Compound & System & Functional & Shortest bond from adsorbate Co to surface Si [Å] & Shortest bond from adsorbate Co to surface Co [Å] & Shortest bond from adsorbate Cl to surface Co [Å] & Longest Co-Cl bond length within the adsorbate [Å] \\
\hline
CoCl2 adsorbed on Co/Si-terminated CoSi(100) precovered with 3.4 N(CH3)2 per nm² & 1.17 nm² cell & rev-vdW-DF2 & 2.17 & 2.54 & 2.23 & 2.31 \\